[RPBE//r2SCAN+rVV10] Cl-terminated m-HfO2(-111) (9.2 Cl nm⁻²), reaction Hf* + 4 Cl* + HI(g) → Hf vacancy + HfCl3I(g) + HCl(g) at a top Hf atom (originally bonded to 4 O and 3 Cl), cell area 1.31 nm² (remark: r2SCAN+rVV10 missed its lab check on which materials etch; includes the strain of a crowded layer; may include a rearrangement of the surface): overall reaction energy per atom removed = -2.29 eV